First-principles data

1. reaction SiCl(OH)2(g) + e⁻ → Si(OH)2(g) + Cl⁻(g): r2SCAN-D4//ωB97X-D3(BJ) (remark: not checked against measurements) thermochemical threshold energy at 0 K -0.52 eV
2. gas-phase dissociative electron attachment e⁻ + SiH2(OMe)2 → SiH2(OMe) + OCH3⁻: r2SCAN-D4//ωB97X-D3(BJ) (remark: not checked against measurements) thermochemical threshold energy at 0 K 3.29 eV
3. the gas-phase dissociative electron attachment e⁻ + CoCl2(PH3) → CoCl2⁻ + PH3: ωB97M-V//ωB97X-D3(BJ) (remark: not checked against measurements) thermochemical threshold energy at 0 K -1.90 eV
4. gas-phase ion-pair process e⁻ + C2H5 → CH3⁺ + CH2⁻ + e⁻, parent molecule: ethyl radical: PBE0-D3(BJ)//ωB97X-D3(BJ) (remark: not checked against measurements) thermochemical threshold energy at 0 K 13.70 eV
5. gas-phase dissociative ionization e⁻ + BMe2(CH2tBu) → BMe(CH2tBu) + CH3⁺ + 2 e⁻: r2SCAN-D4//ωB97X-D3(BJ) (remark: not checked against measurements) thermochemical threshold energy at 0 K 14.09 eV
6. gas-phase ion-pair formation e⁻ + W(NtBu)2 → W(NtBu)⁻ + NtBu⁺ (rearranged) + e⁻: B2GP-PLYP-D3(BJ)//ωB97X-D3(BJ) (remark: not checked against measurements) thermochemical threshold energy at 0 K 11.27 eV
7. gas-phase ion-pair formation e⁻ + InMe2(NEtMe) → InMe(NEtMe)⁺ + CH3⁻ + e⁻: r2SCAN-D4//ωB97X-D3(BJ) (remark: not checked against measurements) thermochemical threshold energy at 0 K 8.49 eV
8. gas-phase dissociative electron attachment e⁻ + Ti(NEt2) → Ti + NEt2⁻: ωB97M-V//ωB97X-D3(BJ) (remark: not checked against measurements; a ground state's spin is unsure) thermochemical threshold energy at 0 K 2.00 eV
9. Cl⁻ formation from gaseous CH3Cl by electron-induced ion-pair dissociation, leaving CH3⁺: B2GP-PLYP-D3(BJ)//ωB97X-D3(BJ) (remark: not checked against measurements) thermochemical threshold energy at 0 K 9.70 eV
10. gas-phase dissociative ionization e⁻ + W(CO)5(NCMe) → W(CO)4(NCMe)⁺ + CO + 2 e⁻, NCMe: acetonitrile: r2SCAN-D4//ωB97X-D3(BJ) (remark: not checked against measurements) thermochemical threshold energy at 0 K 9.30 eV
11. gas-phase reaction e + FeH2(CO) → FeH(CO) + H⁺ + 2e: B2GP-PLYP-D3(BJ)//ωB97X-D3(BJ) (remark: not checked against measurements; a ground state's spin is unsure; spin-contaminated) thermochemical threshold energy at 0 K 15.02 eV
12. gas-phase electron–WF2Cl4 collision process yielding the WFCl4⁺ fragment ion, a neutral F atom and 2 free electrons: ωB97M-V//ωB97X-D3(BJ) (remark: not checked against measurements) thermochemical threshold energy at 0 K 12.59 eV
13. gas-phase ion-pair formation e⁻ + MoCpH → MoCp⁺ + H⁻ + e⁻: r2SCAN-D4//ωB97X-D3(BJ) (remark: not checked against measurements; a ground state's spin is unsure) thermochemical threshold energy at 0 K 8.23 eV
14. the gas-phase dissociative ionization e⁻ + GeOF → GeF + O⁺ + 2 e⁻: B2GP-PLYP-D3(BJ)//ωB97X-D3(BJ) (remark: not checked against measurements) thermochemical threshold energy at 0 K 17.47 eV
15. gas-phase dissociative electron attachment e⁻ + HfCpF3 → HfCpF2 + F⁻: PBE0-D3(BJ)//ωB97X-D3(BJ) (remark: not checked against measurements) thermochemical threshold energy at 0 K 3.35 eV
16. the gas-phase dissociative electron attachment e⁻ + InMe2I → InMeI + CH3⁻: ωB97M-V//ωB97X-D3(BJ) (remark: not checked against measurements) thermochemical threshold energy at 0 K 2.61 eV
17. gas-phase dissociative ionization e⁻ + Ru(allyl)(CO)2 → Ru(allyl)(CO)⁺ + CO + 2 e⁻: B2GP-PLYP-D3(BJ)//ωB97X-D3(BJ) (remark: not checked against measurements) thermochemical threshold energy at 0 K 9.12 eV
18. the gas-phase dissociative electron attachment e⁻ + Ti(NH2)2(NMe2) → Ti(NH2)(NMe2) + NH2⁻: ωB97M-V//ωB97X-D3(BJ) (remark: not checked against measurements; a structure keeps a stray imaginary mode) thermochemical threshold energy at 0 K 3.43 eV
19. F atom elimination from BFI upon gas-phase electron capture to leave the BI⁻ anion: PBE0-D3(BJ)//ωB97X-D3(BJ) (remark: not checked against measurements) thermochemical threshold energy at 0 K 5.07 eV
20. the gas-phase ion-pair formation e⁻ + SiH3(nPr) → SiH3⁻ + nPr⁺ (rearranged) + e⁻: PBE0-D3(BJ)//ωB97X-D3(BJ) (remark: not checked against measurements) thermochemical threshold energy at 0 K 9.33 eV
21. gas-phase dissociative ionization e⁻ + AlF3(NHMe2) → AlF3⁺ + HNMe2 + 2 e⁻: PBE0-D3(BJ)//ωB97X-D3(BJ) (remark: not checked against measurements) thermochemical threshold energy at 0 K 15.89 eV
22. gas-phase dissociative ionization e⁻ + ZrMeF3 → ZrMeF2⁺ + F + 2 e⁻: r2SCAN-D4//ωB97X-D3(BJ) (remark: not checked against measurements) thermochemical threshold energy at 0 K 14.04 eV
23. H atom elimination from GeH3F upon gas-phase electron capture to leave the GeH2F⁻ anion: CCSD(T)//ωB97X-D3(BJ) (remark: not checked against measurements) thermochemical threshold energy at 0 K 1.60 eV
24. dissociative electron ionization of gaseous Zr(SiH3)4 to SiH3, rearranged Zr(SiH3)3⁺ and 2e⁻: PBE0-D3(BJ)//ωB97X-D3(BJ) (remark: not checked against measurements) thermochemical threshold energy at 0 K 7.91 eV